First-principles data

A surface Al atom (bonded to 3 N; 1.8 Å below the adsorbate-free surface's top heavy atom; one of 2 alike) beside intact adsorbed aniline on AlN(0001), with three F for every four top Al atoms (coverage 1.00 per nm²) was studied in r²SCAN+rVV10 (remark: the slab has an unscreened polarization field; a bond of the surface opens), where its length of the shortest aluminum–nitrogen bond equals 1.85 Å and its Al-N bond length (max) equals 1.87 Å.